Simulation summary

When the Au1 Sb1 Sn1 Te3(010) surface in P2₁/m (6.4 Å thick film) is calculated with hybrid DFT (HSE06) (remark: doubtful: it includes the strain energy of another functional's geometry), the surface energy is 0.15 J/m².

We ran PBEsol+SOC on the tetragonal Heusler FeRh₂Sn(100) surface (4.1 Å thick film) (remark: doubtful: it includes the strain energy of another functional's geometry) and found that its surface energy is 1.89 J/m².

When the (100) surface of Ga5As3Sb2 in I-4m2 (4.1 Å film) is calculated with DFT (PBEsol), the surface energy is 0.51 J/m².

When the C2 Nb4 P1 Sn1(112̄0) surface in P6̄m2 (4.9 Å thick film) is calculated with DFT (r2SCAN), the surface energy is 2.23 J/m².

When the Cl6 Cs2 Mn1(110) surface in Fm3̄m (10.7 Å thick film) is calculated with DFT (PBEsol), the surface energy is 0.11 J/m².

We ran DFT (r2SCAN) on the P1 Ru1 Sb1(010) surface in Pmn2₁ (11.1 Å thick film) (remark: doubtful: it includes the strain energy of another functional's geometry) and found that its surface energy is 1.73 J/m².

We ran SCAN+rVV10 on the (10-10) surface of Ba2PrSbO6 in R-3 (3.5 Å film) (remark: doubtful: it includes the strain energy of another functional's geometry) and found that its surface energy is 1.21 J/m².

We ran r2SCAN+SOC on the Al4 Rh1 Ru3(110) surface in P4/mmm (10.5 Å thick film) (remark: doubtful: it includes the strain energy of another functional's geometry) and found that its surface energy is 2.44 J/m².

We ran DFT (r2SCAN) on the Au4 Y1 Zn3(101̄0) surface in R3̄m (5.1 Å thick film) (remark: doubtful: it includes the strain energy of another functional's geometry) and found that its surface energy is 0.90 J/m².

We ran hybrid DFT (HSE06) on the (100) surface of CsRbTlSb in Imm2 (6.9 Å film) (remark: doubtful: it includes the strain energy of another functional's geometry) and found that its surface energy is 0.27 J/m².

When the Ca1 F6 Ti1(001) surface in Fm3̄m (16.5 Å thick film) is calculated with optB86b-vdW (remark: doubtful: it includes the strain energy of another functional's geometry), the surface energy is 0.36 J/m².

We ran DFT (PBEsol) on the ordered AlP₀.₂₅As₀.₂₅Sb₀.₅(112̄0) surface in P3m1 (8.3 Å thick film) and found that its surface energy is 0.55 J/m².

When the (100) surface of Ga4GeSb2Te in I-42m (9.0 Å film) is calculated with DFT-LDA (remark: doubtful: it includes the strain energy of another functional's geometry), the surface energy is 0.90 J/m².

We ran HSE12s on the As2 Ni5(010) surface in Ibam (11.2 Å thick film) (remark: doubtful: it includes the strain energy of another functional's geometry) and found that its surface energy is 1.57 J/m².

When the Rh8 Ti1(110) surface in I4/mmm (5.7 Å thick film) is calculated with PET-OMAD-S (machine-learned potential), the surface energy is 2.32 J/m².

We ran WC on the Al3 Nb1 Pd2(101) surface in P4/mmm (14.1 Å thick film) (remark: doubtful: it includes the strain energy of another functional's geometry) and found that its surface energy is 1.92 J/m².

When the C5 Nb2 Ti3(100) surface in C2/m (13.3 Å thick film) is calculated with DFT (r2SCAN), the surface energy is 3.85 J/m².

We ran DFT (PBEsol) on the Co1 Si1 Sr1(100) surface in P4/nmm (7.7 Å thick film) and found that its surface energy is 1.21 J/m².

We ran hybrid DFT (HSE06) on the Au1 Pd1 Sb2(101̄0) surface in P3̄m1 (3.7 Å thick film) (remark: doubtful: it includes the strain energy of another functional's geometry) and found that its surface energy is 0.36 J/m².

When the Cu2 Mg4 Ni1(0001) surface in R3̄m (7.0 Å thick film) is calculated with SevenNet-l3i5 (machine-learned potential), the surface energy is 0.67 J/m².

When the Fe1 Li1 N1(100) surface in Pmn2₁ (4.3 Å thick film) is calculated with DFT-LDA (remark: doubtful: it includes the strain energy of another functional's geometry), the surface energy is 2.27 J/m².

When the (11-20) surface of Ga4AlAs4Sb in R3m (4.1 Å film) is calculated with DFT (r2SCAN), the surface energy is 0.53 J/m².

When the (100) surface of NbRu3 in I4/mmm (7.7 Å film) is calculated with r2SCAN+SOC (remark: doubtful: it includes the strain energy of another functional's geometry), the surface energy is 2.87 J/m².

When the (11-20) surface of CsYMnBr6 in P312 (3.5 Å film) is calculated with MACE-MPA-0 (machine-learned potential), the surface energy is 0.13 J/m².

When the Al1 As1 In2 N2(100) surface in Imm2 (7.3 Å thick film) is calculated with rev-vdW-DF2 (remark: doubtful: it includes the strain energy of another functional's geometry), the surface energy is 1.02 J/m².

We ran PET-OMAD-S (machine-learned potential) on the (11-20) surface of MgV4GaC2 in P-6m2 (4.4 Å film) and found that its surface energy is 2.61 J/m².

We ran HISS on the Al5 Ni3 Ru2(100) surface in Cmmm (8.1 Å thick film) (remark: doubtful: it includes the strain energy of another functional's geometry) and found that its surface energy is 2.31 J/m².

When the Br6 Li1 Rb2 Rh1(101̄0) surface in P3̄m1 (12.6 Å thick film) is calculated with hybrid DFT (HSE06), the surface energy is 0.09 J/m².

We ran DFT (r2SCAN) on the ordered Ga₀.₈Al₀.₂As(100) surface in Imm2 (6.0 Å thick film) and found that its surface energy is 0.80 J/m².

When the Cl2 Cs2 F4 Rh1(100) surface in I4/mmm (13.8 Å thick film) is calculated with r2SCAN+D3(BJ)-ATM, the surface energy is 0.22 J/m².

When the Al1 Ta3(010) surface in Cmcm (4.7 Å thick film) is calculated with DFT (r2SCAN), the surface energy is 2.46 J/m².

When the Na1 P1 Rb2(101̄0) surface in P6₃/mmc (13.7 Å thick film) is calculated with DFT (PBEsol), the surface energy is 0.42 J/m².